Calculated properties

LAK on r²SCAN geometries run on a-InGaZnO4 at a low density of 5.24 g/cm³, O atom (bonded to 2 Ga and 1 Zn; 2.47 Å from the defect) at interstitial H (charge +1; as a hydroxyl; nearest metals Ga at 2.3 Å, Zn at 2.6 Å, In at 2.6 Å, Zn at 3.1 Å and Zn at 3.4 Å) (remark: such values missed their lab check; a learned potential made the glass) finished: ¹⁷O quadrupole coupling C_Q (eQV_zz/h) = 3.82 MHz